Simulation summary

[revPBE] orthorhombic Fe₄MnPtPd₂ (Pmmm, No. 47), superlattice, 2/2 stacking: magnetic moment = 1.90 μ_B/atom
[HSE03] tetragonal ordered EuSe₀.₂₅S₀.₂₅Te₀.₅ (P4/mmm, No. 123), superlattice, 1/1 stacking: magnetic moment = 3.50 μ_B/atom